With r2SCAN on r2SCAN+rVV10 geometries, we obtain for a Si atom (in C8H19N2Si; bonded to H and 2 N, and to N of the surface) of reacted SiH2(NHtBu)2 (split into C8H19N2Si (on N and Si), H (on Si) and 2 × H (on N)) on beta-Si3N4 (0001) (clean surface) (coverage 0.67 per nm²) (remark: the surface is metastable, as it has a lower form; other products may be lower) a ground-state q_Bader(Si) of 2.88 e, a Bader charge on Si in the core-hole state, including the charge of the hole of 2.43 e and an increase in the adsorbate's Bader electron population with the core hole (an overestimate of the charge transfer) of 0.50.